We ran LAK on r2SCAN geometries on an O atom (bonded to 3 Ga; 3.29 Å from the defect) at interstitial H (charge -1; as H on metal; nearest metals Ga at 1.5 Å, In at 2.5 Å, Ga at 2.8 Å, Ga at 2.9 Å and Ga at 3.2 Å) in a-In-Ga-O (cation ratio In:Ga = 1:5) (remark: such values missed their lab check; a learned potential made the glass; usually not the lowest form at this charge) and found that its ¹⁷O quadrupolar coupling constant C_Q is 4.24 MHz. We ran r2SCAN on an O atom (bonded to 1 In and 2 Zn; 3.81 Å from the defect) at interstitial H (charge -1; as H on metal; nearest metals Zn at 1.7 Å, In at 2.0 Å, Zn at 2.8 Å, In at 3.3 Å and Zn at 3.4 Å) in amorphous In-Ga-Zn-O (In:Ga:Zn = 1:1:4) (remark: such values missed their lab check; a learned potential made the glass; usually not the lowest form at this charge) and found that its ¹⁷O quadrupolar coupling constant C_Q is 5.36 MHz and its η (EFG) is 0.55. We ran HSE06 on r2SCAN geometries on an O atom (bonded to 1 Ga and 3 Zn; 2.56 Å from the defect) at an O vacancy holding one H (charge -1; as H on metal; the missing O was bonded to 4 Zn; nearest metals Zn at 1.6 Å, Zn at 1.8 Å, Zn at 1.8 Å, Zn at 2.3 Å and Zn at 3.1 Å) in amorphous In-Ga-Zn-O (In:Ga:Zn = 1:3:6) (remark: such values missed their lab check; a learned potential made the glass; metals trap two of the electrons, and in HSE06 such forms are almost never as stable as charge +1) and found that its ¹⁷O quadrupolar coupling constant C_Q is -3.64 MHz. When an O atom (bonded to 4 Zn; 3.68 Å from the defect) at an O vacancy holding one H (charge -1; as H on metal; the missing O was bonded to 1 Ga and 3 Zn; nearest metals Zn at 1.8 Å, Zn at 1.9 Å, Ga at 2.3 Å, Zn at 2.4 Å and Zn at 3.3 Å) in amorphous Ga-Zn oxide (Ga:Zn = 1:2) is calculated with LAK on r2SCAN geometries (remark: such values missed their lab check; a learned potential made the glass; metals trap two of the electrons, and in HSE06 such forms are almost never as stable as charge +1; includes a lasting rearrangement of the glass), the ¹⁷O quadrupolar coupling constant C_Q is 2.60 MHz. We ran LAK on r2SCAN geometries on an O atom (bonded to 3 In; 2.67 Å from the defect) at an O vacancy with one H 2.3 Å away (charge +1; as H on metal; the missing O was bonded to 1 In, 1 Ga and 2 Zn; the metals nearest to the vacant site are Ga at 2.0 Å, Zn at 2.2 Å, Zn at 2.4 Å, In at 3.0 Å and Ga at 3.1 Å) in non-crystalline InGaZnO<sub>4</sub> (remark: such values missed their lab check; a learned potential made the glass) and found that its ¹⁷O quadrupolar coupling constant C_Q is 4.44 MHz. When an O atom (bonded to 1 Ga and 3 Zn; 2.75 Å from the defect) at an O vacancy holding one H (charge -1; as H on metal; the missing O was bonded to 1 Ga and 3 Zn; nearest metals Ga at 1.7 Å, Zn at 1.8 Å, Zn at 2.3 Å, Zn at 2.6 Å and Zn at 3.1 Å) in a-Ga-Zn-O (cation ratio Ga:Zn = 1:5) is calculated with HSE06 on r2SCAN geometries (remark: such values missed their lab check; a learned potential made the glass; it may ionize in a larger cell; metals trap two of the electrons, and in HSE06 such forms are almost never as stable as charge +1), the ¹⁷O quadrupolar coupling constant C_Q is 3.30 MHz. When an O atom (bonded to 3 In; 3.37 Å from the defect) at an O vacancy (charge 0; the missing O was bonded to 3 In; nearest metals In at 1.5 Å, In at 1.9 Å, In at 2.7 Å, In at 2.8 Å and Zn at 2.9 Å) in amorphous In-Zn oxide (In:Zn = 5:1) is calculated with LAK on r2SCAN geometries (remark: such values missed their lab check; a learned potential made the glass), the ¹⁷O quadrupolar coupling constant C_Q is 4.45 MHz. When an O atom (bonded to 1 In and 3 Zn at 1.95 to 2.13 Å) in amorphous In-Ga-Zn-O (In:Ga:Zn = 2:1:3) (melt-quench model no. 6, without defects) is calculated with r2SCAN (remark: such values missed their lab check; a learned potential made the glass), the ¹⁷O quadrupolar coupling constant C_Q is 2.56 MHz and the η (EFG) is 0.62. When an O atom (bonded to 2 In and 1 Zn; 3.20 Å from the defect) at an O vacancy with one H 2.3 Å away (charge -1; as H on metal; the missing O was bonded to 1 In and 3 Zn; the metals nearest to the vacant site are In at 1.5 Å, Zn at 1.7 Å, Zn at 1.9 Å, Zn at 2.4 Å and Zn at 3.4 Å) in a-In-Zn-O (cation ratio In:Zn = 1:1) is calculated with HSE06 on r2SCAN geometries (remark: such values missed their lab check; a learned potential made the glass; it may ionize in a larger cell; metals trap two of the electrons, and in HSE06 such forms are almost never as stable as charge +1), the ¹⁷O quadrupolar coupling constant C_Q is 3.88 MHz. When an O atom (neighbours In at 2.04 Å (which has 4 O), In at 2.11 Å (5 O), In at 2.30 Å (5 O), In at 2.35 Å (6 O); 2.62 Å from the defect) at an O vacancy holding one H (charge +1; as H on metal; the missing O was bonded to 3 In and 1 Zn; nearest metals In at 1.9 Å, In at 2.3 Å, In at 2.3 Å, Zn at 2.7 Å and In at 3.3 Å) in a-In-Zn-O (cation ratio In:Zn = 2:1) is calculated with HSE06 on r2SCAN geometries (remark: such values missed their lab check; a learned potential made the glass), the ¹⁷O quadrupolar coupling constant C_Q is -1.91 MHz and the η (EFG) is 0.68. When an O atom (bonded to 3 Ga; 3.96 Å from the defect) at interstitial H (charge -1; as a hydroxyl; nearest metals Ga at 2.4 Å, Ga at 2.4 Å, Ga at 2.5 Å, Ga at 2.7 Å and In at 2.9 Å) in a-In-Ga-O (cation ratio In:Ga = 1:2) is calculated with HSE06 on r2SCAN geometries (remark: such values missed their lab check; a learned potential made the glass; metals trap two of the electrons, and in HSE06 such forms are almost never as stable as charge +1; includes a lasting rearrangement of the glass), the ¹⁷O quadrupolar coupling constant C_Q is 6.56 MHz. We ran r2SCAN on an O atom (bonded to 2 In and 1 Ga at 1.94 to 2.12 Å) in amorphous In-Ga-Zn-O (In:Ga:Zn = 1:4:1) (melt-quench model no. 5, without defects) (remark: such values missed their lab check; a learned potential made the glass) and found that its ¹⁷O quadrupolar coupling constant C_Q is 3.72 MHz and its η (EFG) is 0.76. We ran HSE06 on r2SCAN geometries on an O atom (bonded to 4 In at 2.08 to 2.34 Å) in amorphous In-Ga oxide (In:Ga = 2:1) (defect-free, quenched sample 5) (remark: such values missed their lab check; a learned potential made the glass; the sign means little, as η is near 1) and found that its ¹⁷O quadrupolar coupling constant C_Q is 1.78 MHz. When an O atom (bonded to 3 In; 3.91 Å from the defect) at an O vacancy holding one H (charge -1; as H on metal; the missing O was bonded to 3 In and 1 Ga; nearest metals In at 1.8 Å, Ga at 1.9 Å, In at 2.4 Å, In at 2.8 Å and In at 3.4 Å) in amorphous In-Ga-Zn-O (In:Ga:Zn = 10:1:1) is calculated with HSE06 on r2SCAN geometries (remark: such values missed their lab check; a learned potential made the glass; it may ionize in a larger cell; metals trap two of the electrons, and in HSE06 such forms are almost never as stable as charge +1), the ¹⁷O quadrupolar coupling constant C_Q is 5.57 MHz. When an O atom (bonded to 1 In and 2 Ga at 1.83 to 2.11 Å) in a-In-Ga-O (cation ratio In:Ga = 1:1) (melt-quench model no. 5, without defects) is calculated with r2SCAN (remark: such values missed their lab check; a learned potential made the glass), the ¹⁷O quadrupolar coupling constant C_Q is 5.02 MHz and the η (EFG) is 0.25. We ran LAK on r2SCAN geometries on an O atom (bonded to 2 Ga and 1 Zn; 3.03 Å from the defect) at an O vacancy (charge +2; the missing O was bonded to 3 Ga; nearest metals Ga at 1.8 Å, Ga at 2.2 Å, Ga at 2.5 Å, Zn at 2.9 Å and Zn at 3.8 Å) in a-Ga-Zn-O (cation ratio Ga:Zn = 1:1) (remark: such values missed their lab check; a learned potential made the glass; includes a lasting rearrangement of the glass) and found that its ¹⁷O quadrupolar coupling constant C_Q is -4.39 MHz. When an O atom (bonded to 2 Ga and 1 Zn; 3.57 Å from the defect) at interstitial H (charge -1; as a hydroxyl; nearest metals Ga at 2.3 Å, Ga at 2.6 Å, Ga at 2.7 Å, Zn at 3.0 Å and Ga at 3.2 Å) in amorphous Ga-Zn oxide (Ga:Zn = 5:1) is calculated with r2SCAN (remark: such values missed their lab check; a learned potential made the glass; metals trap two of the electrons; includes a lasting rearrangement of the glass), the ¹⁷O quadrupolar coupling constant C_Q is 5.61 MHz and the η (EFG) is 0.39. When an O atom (bonded to 2 In and 1 Ga; 3.10 Å from the defect) at an O vacancy holding one H (charge +1; as H on metal; the missing O was bonded to 3 In; nearest metals In at 2.2 Å, In at 2.5 Å, In at 2.6 Å, In at 2.8 Å and Ga at 3.0 Å) in a-In-Ga-O (cation ratio In:Ga = 3:1) is calculated with LAK on r2SCAN geometries (remark: such values missed their lab check; a learned potential made the glass), the ¹⁷O quadrupolar coupling constant C_Q is 5.72 MHz. When an O atom (bonded to 2 In and 1 Ga; 2.75 Å from the defect) at an O vacancy holding two H (charge 0; as two H on metals; the missing O was bonded to 3 In and 1 Ga; nearest metals In at 2.1 Å, Ga at 2.2 Å, In at 2.4 Å, In at 2.4 Å and Ga at 3.7 Å) in amorphous In-Ga-Zn oxide (In:Ga:Zn = 3:2:1) is calculated with r2SCAN (remark: such values missed their lab check; a learned potential made the glass), the ¹⁷O quadrupolar coupling constant C_Q is 5.12 MHz and the η (EFG) is 0.77. We ran r2SCAN on an O atom (bonded to 1 In and 3 Zn at 1.91 to 2.12 Å) (the lower in coupling of 2 such) in a-In-Zn-O (cation ratio In:Zn = 1:2) (melt-quench model no. 7, without defects) (remark: such values missed their lab check; a learned potential made the glass) and found that its ¹⁷O quadrupolar coupling constant C_Q is 2.90 MHz and its η (EFG) is 0.64. We ran HSE06 on r2SCAN geometries on an O atom (of a hydroxyl; neighbours Zn at 2.01 Å (which has 4 O), Zn at 2.10 Å (4 O), In at 2.15 Å (5 O); H at 0.997 Å; 1.0 Å from the defect) at interstitial H (charge +1; as a hydroxyl; nearest metals Zn at 2.4 Å, Zn at 2.4 Å, Zn at 2.5 Å, Zn at 2.6 Å and Zn at 2.7 Å) in a-In-Zn-O (cation ratio In:Zn = 1:5) (remark: such values missed their lab check; a learned potential made the glass; includes a lasting rearrangement of the glass) and found that its ¹⁷O quadrupolar coupling constant C_Q is -4.16 MHz and its η (EFG) is 0.32. We ran r2SCAN on an O atom (bonded to 1 In and 2 Ga; 3.62 Å from the defect) at an O vacancy (charge 0; the missing O was bonded to 1 In and 2 Ga; nearest metals Ga at 1.6 Å, Ga at 1.6 Å, In at 2.3 Å, Ga at 3.5 Å and Ga at 3.8 Å) in amorphous In-Ga-Zn-O (In:Ga:Zn = 2:3:1) (remark: such values missed their lab check; a learned potential made the glass) and found that its ¹⁷O quadrupolar coupling constant C_Q is 4.86 MHz and its η (EFG) is 0.54. We ran HSE06 on r2SCAN geometries on an O atom (bonded to 3 Ga; 3.26 Å from the defect) at an O vacancy (charge +2; the missing O was bonded to 2 Ga and 1 Zn; nearest metals Ga at 1.9 Å, Ga at 2.1 Å, Zn at 2.5 Å, Ga at 3.4 Å and Ga at 3.5 Å) in a-Ga-Zn-O (cation ratio Ga:Zn = 2:1) (remark: such values missed their lab check; a learned potential made the glass) and found that its ¹⁷O quadrupolar coupling constant C_Q is 5.23 MHz.